[r2SCAN meta-GGA] hexagonal Y₅Sn₃ [P6₃/mcm]: interband ε2 (0.5 eV) = 22, interband ε2 (0.75 eV) = 18, interband ε2 (1 eV) = 17, interband ε2 (1.25 eV) = 17, interband ε2 (1.5 eV) = 21, interband ε2 (2 eV) = 19